Task: estimate the RPBE on r2SCAN geometries result for Ni migration by the vacancy mechanism in HfN in Fm-3m (on Hf's site, paired with a vacancy of Hf, rich limits set by the pure elements or spontaneous vacancies, ignoring other compounds) (remark: the same calculation in r2SCAN missed its lab check; diffusion in real samples may be far faster).
Answer: Q with thermal equilibrium vacancies (Hf-rich limit) 3.40 eV and Q with thermal equilibrium vacancies (N-rich limit) 2.64 eV

Task: estimate the PBEsol on r2SCAN geometries result for molybdenum diffusing by the vacancy mechanism in Ru-Ti compound RuTi in #221 (Ru-site species + V_Ru pair, chemical-potential range cut off by elemental precipitation or spontaneous vacancies, stability against other compounds not imposed) (remark: the same calculation in r2SCAN missed its lab check; an upper bound; diffusion in real samples may be far faster).
Answer: Q with thermal equilibrium vacancies (Ru-rich limit) 6.99 eV and Q with thermal equilibrium vacancies (Ti-rich limit) 5.48 eV

Q: What does optB86b-vdW on r2SCAN geometries give for silver diffusing by the vacancy mechanism in molybdenum silicide (MoSi2) in #139 (Si-site species + V_Si pair, chemical-potential range cut off by elemental precipitation or spontaneous vacancies, stability against other compounds not imposed) (remark: the same calculation in r2SCAN missed its lab check; may not be converged with the cell's size; diffusion in real samples may be far faster)?
A: The Q with thermal equilibrium vacancies (Mo-rich limit) is 2.51 eV and the Q with thermal equilibrium vacancies (Si-rich limit) is 3.20 eV.

Task: estimate the optB86b-vdW on r2SCAN geometries result for zinc diffusing by the vacancy mechanism in tantalum silicide (TaSi2) in #180 (Si-site species + V_Si pair, chemical-potential range cut off by elemental precipitation or spontaneous vacancies, stability against other compounds not imposed) (remark: the same calculation in r2SCAN missed its lab check; diffusion in real samples may be far faster).
Answer: Q with thermal equilibrium vacancies (Ta-rich limit) 2.08 eV and Q with thermal equilibrium vacancies (Si-rich limit) 2.76 eV